Computed values

GaPd5Zr in P4/mmm, No. 123 by HSE => average DOS within approximately ±0.2 eV of the Fermi level 0.144 states/eV per atom, Voigt–Reuss–Hill shear modulus 64.54 GPa, Young's modulus (Voigt–Reuss–Hill average) 171.1 GPa, elastic constant C11 226.5 GPa, elastic constant C12 126.3 GPa, elastic constant C13 136.0 GPa
Zn5Pd4Pt in P4/mmm, No. 123 by HSE => average DOS within approximately ±0.2 eV of the Fermi level 0.216 states/eV per atom
BiSnAu in I4mm, No. 107, in the AgSnBi lattice by rev-vdW-DF2 (remark: doubtful) => average DOS within approximately ±0.2 eV of the Fermi level 0.465 states/eV per atom, mean carrier speed at the Fermi energy 7.993 10⁵ m/s
PtCoMnV in Pmmm, No. 47 by GGA-PBEsol (remark: doubtful) => average DOS within approximately ±0.2 eV of the Fermi level 0.707 states/eV per atom, mean carrier speed at the Fermi energy 3.695 10⁵ m/s, electron spin polarization in an energy window around E_F -5.68 %, maximum site-projected spin moment 1.998 μ_B, magnetocrystalline anisotropy energy E_MCA (positive favors an easy axis) -0.188 meV/atom, magneto-crystalline anisotropy energy (MAE) per volume (positive values favour an easy axis) -2.487 MJ/m³
NiHf in R-3m by GGA-PBEsol => average DOS within approximately ±0.2 eV of the Fermi level 0.670 states/eV per atom, mean carrier speed at the Fermi energy 4.554 10⁵ m/s, energy relative to the P31m phase 276.6 meV/atom
AlPt7 in Fm-3m, No. 225, under uniaxial strain of +3% in the [111] direction, other dimensions fixed by GGA-PBEsol (remark: doubtful: the average over energy may be far from the value at the Fermi level itself, and can even change the other way) => average DOS within approximately ±0.2 eV of the Fermi level 1.109 states/eV per atom
Cs3O4F in I4/mmm, No. 139, under 4 GPa by r²SCAN => average DOS within approximately ±0.2 eV of the Fermi level 1.223 states/eV per atom
Pt3CoCa2 in R-3m, No. 166 by GGA-PBEsol (remark: not the ground state) => average DOS within approximately ±0.2 eV of the Fermi level 0.907 states/eV per atom, electron spin polarization in an energy window around E_F -22.86 %, Voigt–Reuss–Hill shear modulus 61.65 GPa, Young's modulus (Voigt–Reuss–Hill average) 159.3 GPa, elastic constant C11 229.2 GPa, elastic constant C12 79.16 GPa
Hf3Ni4 in I4/mmm, on the lattice of Ti3Ni4 by BEEF-vdW => average DOS within approximately ±0.2 eV of the Fermi level 0.708 states/eV per atom
CuPt4Ni3 in P4/mmm, No. 123, under uniaxial strain of +1% in the [001] direction by r²SCAN => average DOS within approximately ±0.2 eV of the Fermi level 0.882 states/eV per atom, electron spin polarization in an energy window around E_F -58.35 %, maximum site-projected spin moment 1.013 μ_B
Ni4Mn in I4/m, No. 87 by GGA-PBEsol => average DOS within approximately ±0.2 eV of the Fermi level 1.290 states/eV per atom, electron spin polarization in an energy window around E_F -36.74 %, maximum site-projected spin moment 3.125 μ_B, magnetocrystalline anisotropy energy E_MCA (positive favors an easy axis) -0.036 meV/atom, magneto-crystalline anisotropy energy (MAE) per volume (positive values favour an easy axis) -0.537 MJ/m³, orbital magnetic moment of the most magnetic element 0.014 μ_B; vs experiment: Ni0.8Mn0.2 (alloy): ordered moment 0.98 μB (for Mn, 96 K, in 20 kOe field, neutron diffuse scattering)
Al3MgSr in I-4m2, No. 119 by LDA => average DOS within approximately ±0.2 eV of the Fermi level 0.267 states/eV per atom
NiIrFe4Si2 in P-4m2, No. 115 by GGA-PBEsol => average DOS within approximately ±0.2 eV of the Fermi level 0.798 states/eV per atom, electron spin polarization in an energy window around E_F -39.51 %, maximum site-projected spin moment 2.608 μ_B, magnetocrystalline anisotropy energy E_MCA (positive favors an easy axis) 0.072 meV/atom, magneto-crystalline anisotropy energy (MAE) per volume (positive values favour an easy axis) 1.019 MJ/m³, orbital magnetic moment of the most magnetic element 0.039 μ_B
CuSnCd2S4 in Imm2, No. 44 by rev-vdW-DF2 => average DOS within approximately ±0.2 eV of the Fermi level 0.329 states/eV per atom
InB4Sb5 in Imm2, No. 44 by GGA-PBEsol => average DOS within approximately ±0.2 eV of the Fermi level 0.140 states/eV per atom
Ge4RuCo4Ni in P4/mmm, No. 123 by LDA => average DOS within approximately ±0.2 eV of the Fermi level 1.004 states/eV per atom, electron spin polarization in an energy window around E_F -27.82 %, maximum site-projected spin moment 0.341 μ_B